First-principles data

- Ti4NiPt3Ge4 [P-43m, cubic]: HSE calculated band gap 1.08 eV
- HfRuCoAl [F-43m, cubic]: GGA-PBEsol Poisson's ratio (Hill average) 0.275, longitudinal speed of sound in a polycrystal 5.683 km/s, transverse speed of sound in a polycrystal 3.168 km/s, elastic Debye temperature 434.7 K
- AgAl5 [Pmmm]: EAM (force field) volume 16.7 Å³/atom
- In4Cu4BiSb3 [P-43m, cubic]: revTPSS (remark: doubtful: it includes the strain energy of another functional's geometry) energy of formation 0.07 eV/atom
- Zr3PtS4Se2Te2 [P1]: HSE06+D3(BJ) energy of formation -1.26 eV/atom
- MgSbSe2I [C2/m, monoclinic], -1.6% uniaxial strain parallel to [100]: GGA-PBEsol lowest optical phonon at the zone centre (negative if imaginary) 39.86 cm⁻¹, mean electronic relative permittivity 9.935, long-wavelength refractive index (mean over directions) 3.152
- Zr2PdIn [P4/mmm, tetragonal]: rev-vdW-DF2 volume 20.0 Å³/atom
- ordered Mg0.25Cd0.75O [P-43m, cubic], under uniaxial strain of +1.5% in the [110] direction, other dimensions fixed: MACE-MPA-0+D3(BJ) (machine-learned potential) energy relative to the unstrained cell 1.516 meV/atom, uniaxial stress, positive in tension 2.099 GPa